Computed values

CaTiF6 [R-3]
functional: r²SCAN
hull distance: 0.0 meV/atom
E_coh: 5.42 eV/atom
theoretical density: 2.54 g/cm3